| formula | space group | system | theory | net magnetic moment [μB/atom] | expt. |
|---|---|---|---|---|---|
| Mn3B4 | #71 | - | DFT-LDA | 0.57 | - |
| Ag2RuBr6 | #148 | - | B3PW91 | 0.22 | - |
| Nb2Fe3Al | #123 | - | WC | 0.17 | - |
| CsKVF2Br4 | #119 | on the lattice of CsRbVF2Br4 | r2SCAN meta-GGA | 0.11 | - |
| Pt4AuNi5 | P4/mmm | spins ferromagnetic | r2SCAN meta-GGA | 0.58 | - |
| NaAgMnH6 | #216 | - | TASK | 0.33 | - |
| CaMgMnGa2 | #123 | - | TASK | 0.43 | - |
| VMo2Se4Te2 | #156 | - | rev-vdW-DF2 | 0.09 | - |
| La2DyAg | #139 | - | HSE12 | 1.43 | - |
| HoAs2O4I | #123 | - | HSE06 hybrid DFT | 0.50 | - |
| Co2B | #140 | -0.5% uniaxial strain along [110] | optB86b-vdW | 0.57 | unstrained Co2B (I4/mcm): saturation moment per atom = 0.507 μB (printed per 3d atom) |
| Sr2YFeO6 | #225 | - | DFT (PBEsol) | 0.30 | - |
| WMo2Co2 | #107 | - | DFT (PBEsol) | 0.30 | - |
| Ti2Ag3 | I4/mmm | at 10 GPa | r2SCAN meta-GGA | 0.42 | - |
| KCdCrBr6 | #149 | +1% biaxial strain in the (0001) plane, other dimensions held | SCAN | 0.33 | - |
| Sr3Cu2Fe2O5Se2 | I4/mmm | - | DFT (PBEsol) | 0.55 | - |